r²SCAN+SOC gives InAg₂Mg₃ (space group P4/mmm, No. 123) an enthalpy of formation of -0.18 eV per atom.

r²SCAN+rVV10 gives RhV₄ (space group C2/m, No. 12) an enthalpy of formation of -0.25 eV per atom.

AM05 predicts that AlCl3 (space group R-3c) (remark: doubtful: it includes the strain energy of another functional's geometry) has an enthalpy of formation of -1.32 eV per atom. Measurements on AlCl3 (C2/m) find a formation enthalpy of -704.2 kJ/mol (298.15 K).

DFT (r2SCAN) gives AgLuO (space group P4/nmm, No. 129) an enthalpy of formation of -2.16 eV per atom.

PBEsol+D3 predicts that Ag₃Na₃Sb₂ (space group R3̄m, No. 166) (remark: doubtful: it includes the strain energy of another functional's geometry) has an enthalpy of formation of -0.15 eV per atom.

DFT (r2SCAN) predicts that CuK₃C₄N₄ (space group R3c, No. 161) has an enthalpy of formation of -0.37 eV per atom.

DFT (r2SCAN) predicts that ZnMg₄Se₅ (space group R3m, No. 160) has an enthalpy of formation of -1.33 eV per atom.

DFT (LDA) predicts that Cs2TiBr4Cl2 (space group I4/mmm) has an enthalpy of formation of -1.94 eV per atom.

hybrid DFT (HSE06) predicts that SiWCN (space group P3m1) (remark: doubtful: it includes the strain energy of another functional's geometry) has an enthalpy of formation of 0.01 eV per atom.

SG4 gives InCuSc₂ (space group P4/mmm, No. 123) an enthalpy of formation of -0.38 eV per atom.

DFT (r2SCAN) gives Zn₃HgCdTe₅ (space group R3m, No. 160) an enthalpy of formation of -0.47 eV per atom.

MACE-MPA-0 (machine-learned potential) predicts that Bi₃Sn₂Hf₄Sb₃ (space group Fmm2, No. 42) has an enthalpy of formation of -0.20 eV per atom.

MACE-MPA-0 (machine-learned potential) predicts that SnInAlSrO₆ (space group R3, No. 146) has an enthalpy of formation of -2.33 eV per atom.

SCAN+rVV10 gives CdS (space group P3₂21, No. 154) an enthalpy of formation of -0.71 eV per atom. As measured, CdS (ZnS type) has a formation enthalpy of -162 kJ/mol, or -0.84 eV/atom.

r²SCAN+rVV10 gives Pb₅STe₄ (space group R3m, No. 160) an enthalpy of formation of -0.29 eV per atom.

DFT-PBEsol gives FePt₂Ir (space group Pmmm, No. 47) (remark: not the ground state) an enthalpy of formation of -0.03 eV per atom.

hybrid DFT (HSE06) predicts that Ba3PdAs4 (space group Immm) has an enthalpy of formation of -1.06 eV per atom.

hybrid DFT (HSE06) gives Sn₂Cu₅Au (space group I4/mmm, No. 139) (remark: doubtful: it includes the strain energy of another functional's geometry) an enthalpy of formation of 0.00 eV per atom.

WC predicts that PdFe₄Hf (space group F4̄3m, No. 216) has an enthalpy of formation of -0.24 eV per atom.

hybrid DFT (HSE06) gives HfBa₂Se₄ (space group I4/mmm, No. 139) an enthalpy of formation of -1.97 eV per atom.

DFT (r2SCAN) gives Zn₄W₂Ti₅Sc (space group I4/mmm, No. 139) an enthalpy of formation of -0.20 eV per atom.

DFT-PBEsol predicts that GaAgZnSe₂S (space group P1, No. 1) has an enthalpy of formation of -0.52 eV per atom.

BEEF-vdW predicts that Sc₂GeS (space group I4̄2d, No. 122) has an enthalpy of formation of -0.90 eV per atom.

MACE-MPA-0+D3(BJ) (machine-learned potential) gives Bi₄SSe₃Te₂ (space group R3m, No. 160) an enthalpy of formation of -0.37 eV per atom.